Calculated properties

| Crystal | Case | Functional | Remark | Optical effective mass of the electrons [m_e] | Unscreened plasma energy [eV] |
|---|---|---|---|---|---|
| heavily hydrogen-doped β-Ga$_2$O$_3$ (C2/m) with dopants occupying 2.78% of the oxygen sites (1.6×10²¹ atoms/cm³) | ordered array of neutral impurities, 3 nearest-neighbor Ga of which 1 tetrahedral, pure host's r2SCAN lattice, local symmetry C$_s$, spin-orbit coupling neglected | LAK on r²SCAN geometries | the same calculation in HSE06 missed its lab check; another form is close in energy, and other methods may prefer it | 0.626 | 1.87 |
| Si3Ge (P-4m2) with Bi on 12.5% of the Ge sites (1.5×10²¹ cm⁻³) | ordered alloy, periodic array of neutral dopants, at the undoped r2SCAN lattice, no spin-orbit coupling | TASK on r²SCAN geometries | the same calculation in HSE06 missed its lab check; the sampled k-points may miss some valleys | 0.434 | 2.19 |
| InGaZnO$_4$ (space group R3m) doped with 3.1×10²¹ cm⁻³ Ge on 25% of the Zn sites | periodically doped crystal, Ga and Zn segregated by layer, neutral dopants, cell held at the pristine r2SCAN size and shape, no spin-orbit interaction | LAK on r²SCAN geometries | the same calculation in HSE06 missed its lab check | 0.728 | 3.41 |
| heavily tin-doped β-Ga$_2$O$_3$ (C2/m) with dopants occupying 8.33% of the gallium sites (3.2×10²¹ atoms/cm³) | periodically repeated neutral dopants, site with 6 O neighbors and point symmetry m, r2SCAN lattice constants of the pristine host, no SOC | LAK on r²SCAN geometries | the same calculation in HSE06 missed its lab check | 0.599 | 2.70 |
| Si-doped InP (F-43m, 6.25% of In sites substituted, 1.2×10²¹ cm⁻³) | periodic doping, neutral charge state, lattice vectors held at pristine r2SCAN+rVV10 values, SOC off | LAK on r²SCAN geometries | the same calculation in HSE06 missed its lab check; the mass is rough, as the band is strongly mixed; the sampled k-points may miss some valleys | 0.341 | 2.23 |
| Sb-doped 4H-SiC (P6₃mc, 1.56% of C sites substituted, 7.6×10²⁰ cm⁻³) | periodic supercell, dopant charge state q = 0, h site next to 4 Si, undoped r2SCAN cell parameters, site point group 3m, SOC not included | LAK on r²SCAN geometries | the same calculation in HSE06 missed its lab check; another form is close in energy, and other methods may prefer it | 0.453 | 1.52 |
| GaAs:Se (F-43m, N_Se = 8.1×10²⁰ cm⁻³, 3.7% of As sites) | neutral dopants on a regular lattice, r2SCAN cell of the dopant-free crystal, SOC off | LAK on r²SCAN geometries | the same calculation in HSE06 missed its lab check; the sampled k-points may miss some valleys | 0.226 | 2.23 |
| 3C-SiC (F-43m) with As on 3.12% of the C sites (1.5×10²¹ cm⁻³) | periodic array of neutral dopants, at the undoped r2SCAN lattice, no spin-orbit coupling | TASK on r²SCAN geometries | the same calculation in HSE06 missed its lab check | 0.344 | 2.46 |